DFT results

| Compound | Space group | Case | Method | Result |
|---|---|---|---|---|
| MgAl$_{2}$ZrO$_{6}$ | P-3m1, trigonal | - | B1WC | theoretical smallest direct gap 3.152 eV |
| FePtNi$_{10}$ | C2/m, monoclinic | [010] axis strained uniaxially by -2.4% | optB86b-vdW | magnetic moment 0.76 μB per atom |